First-principles data

According to optB86b-vdW, HfTiNbPd (Cmm2) has a DOS within ~0.4 eV of E_F of 0.991 states/eV per atom.
At the DFT-PBEsol level, La₆Sb₂Se₃S (C2) shows a DOS within ~0.4 eV of E_F of 0.524 states/eV per atom, a Hill shear modulus of 35.75 GPa, an isotropic Young's modulus in the Voigt–Reuss–Hill (VRH) scheme of 91.66 GPa, a Poisson's ratio (Hill) of 0.282, a polycrystalline longitudinal sound velocity of 4.276 km s⁻¹ and a S-wave velocity of the polycrystalline material of 2.356 km s⁻¹.
At the hybrid DFT (HSE06) level, ZrIn3 (Fmmm) shows a DOS within ~0.4 eV of E_F of 0.305 states/eV per atom.
At the hybrid DFT (HSE06) level, TaWV2Ge2 (P4mm) shows a DOS within ~0.4 eV of E_F of 0.479 states/eV per atom and a maximum zone-centre phonon frequency ω_max of the modelled cell of 351.5 cm⁻¹.
At the SCAN+rVV10 level, WV₂Cr (P4mm) shows a DOS within ~0.4 eV of E_F of 0.919 states/eV per atom.
According to hybrid DFT (HSE06), Sc₃HfZr₂Ni₆ (C2/m) (+1% (001) biaxial strain) has a DOS within ~0.4 eV of E_F of 0.543 states/eV per atom, a total energy per atom referenced to zero strain of 1.500 meV atom⁻¹ and an avg. in-plane stress (+ = tension) of 1.436 GPa.
At the DFT (LDA) level, La6MnZnN2 (I4/mmm) shows a DOS within ~0.4 eV of E_F of 0.973 states/eV per atom, a spin polarisation in the vicinity of the Fermi level of -13.05 % and a largest local magnetic moment (spin contribution) of 3.039 μB.
At the DFT-PBEsol level, Ta₅MoN₆ (Imm2) shows a DOS within ~0.4 eV of E_F of 0.287 states/eV per atom, a Hill shear modulus of 176.1 GPa, an isotropic Young's modulus in the Voigt–Reuss–Hill (VRH) scheme of 448.9 GPa, a Poisson's ratio (Hill) of 0.275, a polycrystalline longitudinal sound velocity of 6.479 km s⁻¹ and a S-wave velocity of the polycrystalline material of 3.611 km s⁻¹.
At the DFT (LDA) level, NiO (P42/mmc) shows a DOS within ~0.4 eV of E_F of 0.515 states/eV per atom.
At the DFT (r2SCAN) level, YNi₂SiAs (Fmm2) shows a DOS within ~0.4 eV of E_F of 0.490 states/eV per atom and a maximum zone-centre phonon frequency ω_max of the modelled cell of 369.6 cm⁻¹.
Experiment gives VOCl (Pmmn) an ordered moment of 1.48 μB (orthorhombic, for V, 4 K). At the rVV10 level, vanadium oxymonochloride (VOCl) (Pmmn) shows a DOS within ~0.4 eV of E_F of 0.679 states/eV per atom, a spin polarisation in the vicinity of the Fermi level of 99.96 % and a largest local magnetic moment (spin contribution) of 1.615 μB.
At the rev-vdW-DF2 level, Cs₄CuAu₂Ag (Pmm2) shows a DOS within ~0.4 eV of E_F of 0.286 states/eV per atom.
At the DFT (r2SCAN) level, TiCrRu₅Ir (Amm2) shows a DOS within ~0.4 eV of E_F of 0.993 states/eV per atom and a maximum zone-centre phonon frequency ω_max of the modelled cell of 240.6 cm⁻¹.
At the hybrid DFT (HSE06) level, PtCo₂NiGe₂ (Pmm2) (remark: doubtful: the cell isn't fully relaxed) shows a DOS within ~0.4 eV of E_F of 0.287 states/eV per atom, a spin polarisation in the vicinity of the Fermi level of -4.11 %, a largest local magnetic moment (spin contribution) of 1.903 μB and a ΔH_mix relative to PtNi₃Ge₂ (P4mm) and PtCo₃Ge₂ (P4mm) of 27.50 meV atom⁻¹.
At the DFT (r2SCAN) level, chromium disulfide (CrS₂) (Pa3̄) shows a DOS within ~0.4 eV of E_F of 0.145 states/eV per atom and a largest local magnetic moment (spin contribution) of 2.658 μB.
According to DFT (r2SCAN), V₆C₃N₂ (C2/m) has a DOS within ~0.4 eV of E_F of 0.585 states/eV per atom.
According to DFT (r2SCAN), MoZr₂N (C2/m) has a DOS within ~0.4 eV of E_F of 0.677 states/eV per atom.
According to optB88-vdW, Ba₂Zn₂SiPb (Amm2) has a DOS within ~0.4 eV of E_F of 0.411 states/eV per atom.
According to HSEsol, SrYAu₂Zn₂ (C2/m) has a DOS within ~0.4 eV of E_F of 0.547 states/eV per atom.
According to optB88-vdW, Zr₂PbO₂ (I4/mmm) has a DOS within ~0.4 eV of E_F of 0.479 states/eV per atom.
At the hybrid DFT (HSE06) level, Ca₂La₄PdPt₅ (I4/mmm) shows a DOS within ~0.4 eV of E_F of 0.438 states/eV per atom and a ΔH_mix relative to CaLa₂Pd₃ (P4/mmm) and CaLa₂Pt₃ (P4/mmm) of -3.481 meV atom⁻¹.
According to r²SCAN+D3(BJ)-ATM, YLuH₄ (P4/mmm) (m/n superlattice, m = 1, n = 1) has a DOS within ~0.4 eV of E_F of 0.199 states/eV per atom, a Drude ħω_p (rms average over x, y and z) of 4.898 eV, an ω_p (basal plane) of 4.892 eV, a bare c-axis plasma frequency ω_p,c of 4.910 eV, a ρ_0λ averaged over transport directions of 14.73 10⁻¹⁶ Ω m² and a ρλ perpendicular to the c-axis of 14.60 10⁻¹⁶ Ω m².
According to DFT (r2SCAN), Zr₄SeS₃ (I4mm) has a DOS within ~0.4 eV of E_F of 0.586 states/eV per atom and a maximum zone-centre phonon frequency ω_max of the modelled cell of 319.6 cm⁻¹.
At the HISS level, In3Al2GaP6 (C2/m) shows a DOS within ~0.4 eV of E_F of 0.294 states/eV per atom.
According to hybrid DFT (HSE06), ScHf₂Zr₂ (C2/m) has a DOS within ~0.4 eV of E_F of 1.075 states/eV per atom and a maximum zone-centre phonon frequency ω_max of the modelled cell of 193.6 cm⁻¹.
According to DFT (r2SCAN), V₂CrMo₂ (I4mm) has a DOS within ~0.4 eV of E_F of 0.673 states/eV per atom, a maximum zone-centre phonon frequency ω_max of the modelled cell of 316.5 cm⁻¹ and a ΔH_mix relative to V₂Cr₃ (I4/mmm) and V₂Mo₃ (I4/mmm) of 26.63 meV atom⁻¹.
According to DFT (LDA), hexagonal tantalum diboride has a DOS within ~0.4 eV of E_F of 0.315 states/eV per atom.
At the DFT (r2SCAN) level, CaCo₂SiGe (Fmm2) shows a DOS within ~0.4 eV of E_F of 0.438 states/eV per atom.
According to optB86b-vdW, CaY₂Cu₂Au (I4mm) (in the CaY₂Pt₂Au lattice) has a DOS within ~0.4 eV of E_F of 0.659 states/eV per atom.
According to DFT (r2SCAN), W8SiGe3 (P422) has a DOS within ~0.4 eV of E_F of 0.610 states/eV per atom.
At the DFT (r2SCAN) level, CrCu₃Te₄ (P4̄3m) shows a DOS within ~0.4 eV of E_F of 0.515 states/eV per atom, a spin polarisation in the vicinity of the Fermi level of 24.74 %, a maximum zone-centre phonon frequency ω_max of the modelled cell of 259.7 cm⁻¹ and a largest local magnetic moment (spin contribution) of 2.586 μB.
According to hybrid DFT (HSE06), Ca3MgCu2 (P4/mmm) has a DOS within ~0.4 eV of E_F of 0.613 states/eV per atom and a maximum zone-centre phonon frequency ω_max of the modelled cell of 202.3 cm⁻¹.